Calculated properties

crystal, space group, system, method, remark, result
carbon-doped oxide (SiCOH) with two CH3 for every three Si (amorphous Si27C18O45H54 model), -, "one Ar atom, transition state at a single cell's bottleneck: centre to nearest atom of the empty glass 1.54 Å, shortest guest–glass separation Ar···H 2.60 Å", r2SCAN+rVV10, the glass is a bond-switching model, "harmonic wavenumber ν̃ of the highest-frequency guest mode in a rigid glass matrix 130 cm^-1; guest harm. vib. freq. (2nd highest, glass fixed) 100 cm^-1"
"La-doped m-Hf0.75Zr0.25O2 (P21/c), 6.25 cat% La, with 1.56% compensating O vacancies", -, "stress-free, Hf23Zr7La2O63 SQS supercell, one configuration", r²SCAN, not checked against measurements, "min(a_pc, b_pc, c_pc) 5.146 Å; pseudocubic lattice parameter b_pc, with a_pc ≤ b_pc ≤ c_pc 5.236 Å; longest edge of the pseudocubic cell 5.317 Å"
"first transition state in the aqueous cleavage of the Zn-O bond of Zn(OH)(H2O)2-OZn(OH)(H2O)2 (a cluster model of an oxide of In, Ga, Zn or Sn, such as IGZO or ITO) by HF2⁻", -, "3 further explicit waters, etchant at 1 mol/L, a path on which the metal first binds the new group; at this point: Zn-F forms", ωB97M-V/SMD//B3LYP-D4, -, Wiberg bond order between the central Zn and the leaving O 0.21; IAO atomic charge at the Zn centre 1.55 e; intrinsic atomic orbital (IAO) charge of the departing oxygen -1.16 e; WBI of the forming Zn–F bond 0.04
Ge–H bond scission by OH⁻(aq) in the GeH(GeH3)2-H cluster model of germanium, -, "2 additional explicit H₂O, etchant at 1 mol L⁻¹, associative reaction path", r2SCAN-D4/SMD//B3LYP-D4, this method missed its lab check, "reactant-complex free energy at 25 °C, referenced to the free reactants 28.4 kJ/mol; Gibbs energy of activation Δ‡G for TS1 measured from the isolated reactants (formation of the Ge-O bond, 25 °C) 80.3 kJ/mol; free energy of intermediate 1 (adduct) at 25 °C with respect to the separated reactants 79.0 kJ/mol; second-intermediate free energy referenced to the free reactants (bond broken, entering group bonded to the centre, 25 °C) 101.5 kJ/mol; Gibbs free energy change at 25 °C from the isolated reactants to the third transition state (transfer of hydrogen) 94.7 kJ/mol; G_rel of the product complex (25 °C, reference: infinitely separated reactants) 10.8 kJ/mol"
substitutional C on the Si site at the Si-terminated CoSi2(111)/Ti(0001) coincidence interface, -, "energetically preferred site, coverage of one solute per 0.86 nm², surface cells matched 7:12, misorientation 10.9°, Ti in-plane strains -2.2% and -2.2%", r²SCAN, "an idealized interface, with no sites tried inside the Ti; the partner has distorted; the host has moments that may be an artifact; the interface was relaxed in a higher electronic state", distance from the C solute to the nearest Ti atom 2.01 Å; distance from the C solute to the nearest Co atom 2.35 Å; C solute charge from Bader analysis -1.88 e; V_Voronoi of the C solute 10.3 Å3
gaseous AlMe2(nBu), -, name: butyldimethylaluminium, r2SCAN-D4//ωB97X-D3(BJ), this method's mean absolute error is over its lab check's limit, vertical IP 8.61 eV
clean monoclinic HfO2(-111) surface, -, "surface Hf atom (bonded to 6 O, and to Br of the adsorbate; 1.1 Å below the adsorbate-free surface's top heavy atom) beside intact adsorbed HBr, 0.76 nm⁻² coverage", r2SCAN ΔSCF on r2SCAN+rVV10 geometries, "its lab check passed, but had no case like this; its calibration, in a metal, may not carry over; at best metastable, as a reacted form is lower; less sure for a transition metal in a compound", BE(Hf 4f7/2) relative to E_vac of the surface prior to adsorption (single-line experimental calibration) 21.85 eV
indium(III) arsenide, -, "In-site P (P_{In}), charge state +2", r²SCAN, the host's gap nearly or wholly closes in this functional, harmonic phosphorus–arsenic stretch constant for the 4 closest arsenic atoms 4.0 eV/Å²
"alpha-cristobalite SiO2 (101) surface, single silanol coverage 4.9 /nm²", -, "reaction Hf-O-H* + Sn(NMe2)4 → Hf-O-Sn(NMe2)3* + HNMe2 (next cycle's ligand exchange; following O-H* + HfCl4 → O-HfCl3* + HCl and then O-HfCl3* + H2O → O-HfCl2(OH)* + HCl and then O-HfCl2(OH)* + H2O → O-HfCl(OH)2* + HCl and then O-HfCl(OH)2* + H2O → O-Hf(OH)3* + HCl; the grafted Hf is bonded to one O and one OH of the surface), lateral cell area of 1.63 nm²", r2SCAN+rVV10, -, "R(H-N) in the transition-state geometry, new bond 1.29 Å; R(Sn-O) in the transition-state geometry, new bond 3.31 Å; TS bond length of the O–H bond that is cleaved 1.20 Å; TS bond length of the Sn–N bond that is cleaved 2.14 Å; lower limit of the transition-state imaginary frequency 547 cm^-1"
As in place of one N atom in the top plane of the TiN(100) surface, -, As displaced from the lattice site after relaxation, rev-vdW-DF2, "this method missed its lab check on pure metals; reference state: run without spin, though it may be magnetic", segregation energy relative to the equivalent site 4.3 Å below the surface (negative if this site is favored) -5.33 eV
BCl3/AlN(0001) with NH2 and NH3 on the top-layer Al atoms in a 3:1 ratio, -, "not dissociated, surface concentration 1.00E14 cm-2", r2SCAN+rVV10, the slab has an unscreened polarization field, surface preparation energy (distortion to the adsorption geometry) 1.15 eV; energy cost of distorting the adsorbate from its free geometry to its adsorbed geometry 2.07 eV; ΔE_int of the deformed adsorbate and slab -4.14 eV; dispersion component of the adsorption energy from the nonlocal correlation functional -0.36 eV; ΔE_ZPE on adsorption 0.03 eV; highest harmonic ν̃ of the adsorbate 854 cm^-1
"1.3×10²¹ cm⁻³ Te-doped SiC (polytype 4H, P63mc, Si-site dopant fraction 2.78%)", -, "r2SCAN cell dimensions of the dopant-free crystal, periodic neutral dopants, k site 4-fold coordinated by C, local point group m, spin-orbit effects excluded", LAK on r2SCAN geometries, "not checked against measurements; another form is close in energy, and other methods may prefer it; the conduction band edge is ill-defined", shift with doping of the lowest-lying state of the split conduction band minimum (CBM) -1.011 eV; Bloch spectral weight of the lowest-lying level of the split CB edge 33 %; energy of the second-lowest split conduction-band-edge level in the doped crystal relative to the undoped edge -0.148 eV; spectral weight of the second-lowest level of the split conduction band edge 9 %; doping-induced shift of the third-lowest CBM sublevel 0.208 eV; spectral weight of the third-lowest level into which the conduction band edge splits 54 %
"amorphous mixed oxide of indium, gallium and zinc in the atomic proportions 4:1:1", -, "Ga atom (with a share of the trapped electrons; neighbours O at 1.85, 1.87 and 1.90 Å; nearest metal In at 2.79 Å; 1.66 Å from the defect) at an O vacancy holding one H (charge -1; as H on metal; the missing O was bonded to 4 In; nearest metals Ga at 1.7 Å, In at 1.7 Å, In at 1.8 Å, In at 3.2 Å and Zn at 3.6 Å)", r²SCAN, "such values missed their lab check; a learned potential made the glass; it may ionize in a larger cell; metals trap two of the electrons, and in HSE06 such forms are almost never as stable as charge +1; the sign means little, as η is near 1", ⁷¹Ga quadrupolar coupling constant C_Q 9.7 MHz; η_Q 0.83
Rh, Fm-3m, "free-standing 0.76 nm thick (100) film, 4 atomic layers", r²SCAN, "magnetic here, unlike the bulk, perhaps spuriously", geometry-optimised interlayer separation (layers 1 and 2 from the top) 1.836 Å; geometry-optimised interlayer separation (layers 2 and 3 from the top) 1.919 Å; geometry-optimised interlayer separation (layers 3 and 4 from the top) 1.836 Å
gallium(III) phosphide, P63mc, "1/3[-12-10](10-10) slip, cut between adjacent atomic planes with a spacing of 2.22 Å", PBEsol on r2SCAN geometries, not checked against measurements, "unstable stacking energy, atoms relaxed only perpendicular to the fault plane 1373 mJ/m²"
tantalum trialuminide, I4/mmm, "interstitial N atom (N_{i}), TiAl3 prototype, Pearson symbol tI8", r²SCAN, not checked against measurements, "E_f − E_f,min for N sites, Al-rich limit bounded by zero native defect formation energy 1.39 eV; E_f − E_f,min for N sites, Ta-rich limit bounded by zero native defect formation energy 0.00 eV; defect formation energy relative to the lowest-energy N site, with chemical potentials halfway between their extremes 0.16 eV"
gas-phase dissociation MoCl3(PMe3)2 → MoCl3(PMe3) + PMe3, -, -, PBE0-D3(BJ)//ωB97X-D3(BJ), not checked against measurements; a ground state's spin is unsure, bond dissociation energy D_0 1.60 eV
indium(III) nitride, -, "N-site H (H_{N}), charge state +2", HSE06, "rough, as an atom is too loosely held to be harmonic", on-site spring constant k_min of hydrogen in the most compliant direction 1.3 eV/Å²; intermediate principal on-site spring constant k_mid of hydrogen 1.3 eV/Å²; on-site force constant of H along the stiffest direction 1.5 eV/Å²
polar orthorhombic (Pca21) HfO2 with Sc on 3.12% of the cation sites and Ta on 3.12% of the cation sites, -, "stress-free, Hf30ScTaO64 SQS supercell, one configuration", r2SCAN+rVV10, -, mass density ρ 10.382 g/cc; effective polar phonon wavenumber 311 cm^-1
"SiO2 on strained Si0.5Ge0.5(001), lattice-matched in-plane to Si", -, "Si dangling bond (backed by two Si and one Ge, a model of the Pb1 centre) near the interface, 1.0 Å into the Si0.5Ge0.5 from interface 1, total charge +1, reaction: Si-H + H on an anion → bare Si + H2", HISS, one path at one site in one model; the same calculation in HSE06 missed its lab check, "activated-complex energy relative to an isolated uncharged dangling bond, H2 in vacuum and a hole at the Si0.5Ge0.5 valence-band top 0.57 eV"
"interfacial Si dangling bond (O₂Si back-bonds) at the Si(001)/SiO2 interface, structural model 2", -, "0.9 Å into the amorphous SiO2 from interface 1, total charge 0, reaction: Si• + H2 → Si-H + H", r2SCAN+rVV10, one path at one site in one model; the same calculation in HSE06 missed its lab check, "ΔE_IS vs. DB⁰ + H2(g) -0.12 eV; energy of the transition state with respect to the neutral dangling bond plus free H2 0.75 eV; ΔE(∞), reactants and products each at infinite separation 0.89 eV"
clean monoclinic ZrO2(-111) surface, -, "surface Zr atom (bonded to 6 O, and to C of the adsorbate; 1.5 Å below the adsorbate-free surface's top heavy atom) beside intact adsorbed HfCp(NMe2)3, 0.75 nm⁻² coverage", HSE06 ΔSCF on r2SCAN+rVV10 geometries, "its lab check passed, but had no case like this; less sure for a transition metal in a compound", XPS chemical shift of Zr 3d5/2 from the substrate component 0.00 eV
gaseous AlCl(OtBu), -, name: (tert-butoxo)chloroaluminium, ωB97M-V//ωB97X-D3(BJ), -, "energy of the rearranged cation relative to the cation at the neutral geometry -1.36 eV; ΔE_relax (anion, neutral geometry → anion geometry) -0.53 eV"
wurtzite Al0.67Sc0.33N with B on 4.17% of the cation sites, -, "stress-free, one quasi-random Al30Sc16B2N48 cell", r2SCAN+rVV10, -, clamped static relative permittivity perpendicular to the c axis 9.77; ε_∥(0) for E ∥ c at fixed strain 14.71